With SevenNet-l3i5 (machine-learned potential), we obtain for Ni3Bi4 (C2/m) a wavenumber of the lowest-lying optical phonon at the Brillouin zone centre (negative if imaginary) of 55.98 cm⁻¹. Calculations on Ga₂AlAsSb₂ (#156) with PBEsol yield a wavenumber of the lowest-lying optical phonon at the Brillouin zone centre (negative if imaginary) of 41.30 cm⁻¹. With PET-MAD-S 1.6 (machine-learned potential), we obtain for ordered InP₀.₂As₀.₈ (#160) a wavenumber of the lowest-lying optical phonon at the Brillouin zone centre (negative if imaginary) of 31.02 cm⁻¹. Calculations on CdMnTe₂ (#31) with PET-OMat-S (machine-learned potential) (remark: not the ground state) yield a wavenumber of the lowest-lying optical phonon at the Brillouin zone centre (negative if imaginary) of 30.14 cm⁻¹. With SevenNet-0+D3(BJ) (machine-learned potential), we obtain for Hf3S5Se (Cm) a wavenumber of the lowest-lying optical phonon at the Brillouin zone centre (negative if imaginary) of 51.00 cm⁻¹. Calculations on GaBP₂ (#156) with PBEsol yield a wavenumber of the lowest-lying optical phonon at the Brillouin zone centre (negative if imaginary) of 115.4 cm⁻¹. Calculations on La₂ScInO₆ (#14) with PBEsol yield a wavenumber of the lowest-lying optical phonon at the Brillouin zone centre (negative if imaginary) of 81.13 cm⁻¹. Calculations on Ta₂TiVC₄ (#12) with PET-OMAD-S (machine-learned potential) yield a wavenumber of the lowest-lying optical phonon at the Brillouin zone centre (negative if imaginary) of 127.2 cm⁻¹. With PET-OMat-S (machine-learned potential), we obtain for PtCdAl₄ (#166) a wavenumber of the lowest-lying optical phonon at the Brillouin zone centre (negative if imaginary) of 57.35 cm⁻¹. Calculations on Pb₄SnS₂Te₃ (#166) with MACE-MPA-0 (machine-learned potential) yield a wavenumber of the lowest-lying optical phonon at the Brillouin zone centre (negative if imaginary) of -59.93 cm⁻¹. Calculations on PtPdSi₂ (#31) with PET-OMAD-S (machine-learned potential) yield a wavenumber of the lowest-lying optical phonon at the Brillouin zone centre (negative if imaginary) of 58.55 cm⁻¹. With PBEsol, we obtain for MgCdZn3S5 (R3m) a wavenumber of the lowest-lying optical phonon at the Brillouin zone centre (negative if imaginary) of 35.12 cm⁻¹. With PBEsol, we obtain for TaSiC₂ (#156) a wavenumber of the lowest-lying optical phonon at the Brillouin zone centre (negative if imaginary) of 58.02 cm⁻¹. With SevenNet-l3i5 (machine-learned potential), we obtain for NbCrC (#129) a wavenumber of the lowest-lying optical phonon at the Brillouin zone centre (negative if imaginary) of -131.3 cm⁻¹. With MACE-MPA-0+D3(BJ) (machine-learned potential), we obtain for Sn3GeSe8 (P2/m) a wavenumber of the lowest-lying optical phonon at the Brillouin zone centre (negative if imaginary) of 28.21 cm⁻¹. Calculations on LiO4I (I41/a) with PBE+D3(BJ) yield a wavenumber of the lowest-lying optical phonon at the Brillouin zone centre (negative if imaginary) of 60.70 cm⁻¹, a mean high-frequency relative permittivity of 3.945 and a static refractive index n(0) averaged over directions of 1.986.